CdHg2Mg2S4Se (Imm2) by r²SCAN => average distance between Hg and its 6 nearest neighbours 2.759 angstrom
Na2ScSbS4 (P2/m) by PET-OMat-S+D3(BJ) (machine-learned potential) => K_0 52 GPa
Ag3Ni2PtO6 (#12) by mBEEF => density of states within about 0.4 eV of the Fermi energy 0.324 states/eV per atom, electron spin polarization in an energy window around E_F 92.43 %, maximum spin magnetic moment on a single atom 1.379 Bohr magnetons
Ga2Ca3Ge2 (#71), (010) surface plane, 11.1 Å thick by r2SCAN+SOC => vacuum work function 3.63 eV
Ag6Pt5, slab model of the (100) surface, approx. thickness: 9 Å, orientation: {211} (parent cubic basis), substitution: Ni for outermost Pt by GGA-PBEsol => net spin moment 0.12 μ_B/atom
Ga2PdCaGe (#107), (100) surface plane, 4.1 Å thick by r²SCAN => mean nearest-neighbor separation 2.580 angstrom, film thickness (nucleus to nucleus) 3.129 angstrom, shortest interatomic distance 2.471 angstrom
MgTiTa2O8 (C2), Al substituting for Ti, 1 in 4 by r²SCAN => a 6.617 angstrom, b lattice parameter 10.49 angstrom, c-axis lattice parameter 4.832 angstrom, average bond length at the dopant site (4 nearest neighbors) 1.821 angstrom, relative change in volume per atom -0.560 %
TiHf2Si2 (#127), neutral Si vacancy defect, supercell size: 30 atoms by r²SCAN => mean outward displacement of first-shell atoms from the defect site -0.005 angstrom, largest atomic shift in the host crystal 0.039 angstrom
TiAgAl3 (R3m) by SOGGA11 => density of states within about 0.4 eV of the Fermi energy 0.573 states/eV per atom
LaRbSe2 (#166), (11-20) surface plane, 17.6 Å thick by WC => E_vac − E_VBM 4.28 eV
Mg5Sb (Cmmm), (100) surface, 11.1 Å film by GGA-PBEsol => density of states within about 0.2 eV of the Fermi energy 0.425 states/eV per atom
IrTa (#51), substitutional Pb impurity at the Ir site (site 2 of 2), site fraction 1/12 by r2SCAN+SOC => density of states within about 0.4 eV of the Fermi energy 0.713 states/eV per atom
Cu4AgTi3 (#25), neutral Ag vacancy defect, 32-atom host supercell, chemical potentials taken from the elemental phases by N12 (remark: doubtful: it includes the strain energy of another functional's geometry) => defect formation energy 1.21 eV
Si11C (#115), neutral Cu at an interstitial site, Si-rich case, periodic cell with 48 atoms by HSE (remark: doubtful: it includes the strain energy of another functional's geometry) => defect formation energy 1.74 eV
Cu2Al (Cmcm), (001) surface, 4.2 Å film by LDA => vacuum work function 4.99 eV
NaTePO5 (#2) by r2SCAN-L (remark: doubtful) => hole conductivity effective mass (directional harmonic mean) 1.275 m₀
VMo3Ga2C2 (P3m1), neutral Mo-on-V antisite, 32-atom cell by LDA => density of states within about 0.4 eV of the Fermi energy 0.603 states/eV per atom
Ag3K2RbC6 (#12) by mBJ => hole conductivity effective mass (directional harmonic mean) 1.681 m₀
Co4HfGe6 (#121) by GAM => density of states within about 0.4 eV of the Fermi energy 0.522 states/eV per atom
Mg2BeTeSeS (#8) by GGA-PBEsol => calculated bandgap energy 1.86 eV
MoV4 (#166) by LDA => density of states within about 0.2 eV of the Fermi energy 1.391 states/eV per atom
Al6GaP6As (#160), neutral P vacancy defect (site 2 of 6), supercell size: 42 atoms by r²SCAN => mean outward displacement of first-shell atoms from the defect site -0.158 angstrom, largest atomic shift in the host crystal 0.528 angstrom
La2MgSi2 (#127), substitutional Ba impurity at the La site, site fraction 1/12 by HSE => density of states within about 0.4 eV of the Fermi energy 0.315 states/eV per atom
NiRh2Cs2S4 (#69) by r²SCAN (remark: doubtful) => K_0 26 GPa
In2Ti6O (#225), (111) surface plane, 14.3 Å thick by r²SCAN => surface energy σ 2.06 J m⁻²
Ir3Mn (#187) by GGA-PBEsol => a 2.683 angstrom, c-axis lattice parameter 8.480 angstrom, density 19.83 g cm⁻³, mean nearest-neighbor separation 2.553 angstrom, shortest interatomic distance 2.509 angstrom
PdCo5 (#164) by HSE => calculated bandgap energy 0.00 eV
SrHN (Pnma), (010) surface, 9.7 Å film by HSE12 => E_vac − E_VBM 3.40 eV
MgCaSrPAs (#36), neutral Sr-on-Ca antisite defect, 60-atom host supercell, chemical potentials taken from the elemental phases by r²SCAN => defect formation energy 0.21 eV
AlGaSrSe4 (#125) by r²SCAN => volume 27.1 Å³/atom
SnSTe (#109), neutral Te-on-Sn antisite defect, supercell size: 24 atoms by LAK => density of states within about 0.4 eV of the Fermi energy 0.228 states/eV per atom
NbIr (P4/mmm), Pd substituting for Nb, 1 in 16 by HISS => density of states within about 0.4 eV of the Fermi energy 0.478 states/eV per atom